Simulation summary

formula & space group & case & functional & result \\
\hline
orthorhombic LuVBiO & Pmma & - & PBEsol & ΔEf -1.3 eV atom⁻¹ \\
AgCuInTe3 & Cm & - & MACE-MPA-0 (machine-learned potential) & V/N 32 Å³/atom \\
cubic Ir2ZnGa & Fm-3m & - & vdW-DF-cx & theoretical band gap Eg 0.0 eV \\
cubic perovskite TlMnCl3 & Pm-3m & - & r2SCAN & V/N 25 Å³/atom \\
trigonal Ni2CoCuIn2 & P3m1 & - & TM & N(E) within ~0.2 eV of EF 0.547 states/eV per atom; spin polarization ratio near the Fermi energy -16.12 %; largest atomic spin magnetic moment 1.106 Bohr magnetons \\
MnGeO2 & Cmc21 & - & r2SCAN+rVV10 & largest atomic spin magnetic moment 4.375 Bohr magnetons \\
monoclinic RuCuAl4 & C2/m & -3% strain applied along the [100] axis & r2SCAN & V/N 14 Å³/atom \\
K2NaNF6 & Fm-3m & - & HSE06 & electron effective mass 1.38 mₑ \\
tetragonal ordered FeIr2Ga0.5Al0.5 & P4/mmm & - & r2SCAN+rVV10 & net magnetization 1.1 μB/atom \\
orthorhombic CoCu4Ti7 & Cmm2 & - & r2SCAN & ΔEf 0.0 eV atom⁻¹ \\
rock-salt HgSe & Fm-3m & under an applied pressure of 6 GPa & HSE12s & N(E) within ~0.2 eV of EF 0.362 states/eV per atom; average vF 7.056 10⁵ m/s \\
Hg3STe2 & P1 & - & PET-OMat-S (machine-learned potential) & ΔEf -0.1 eV atom⁻¹ \\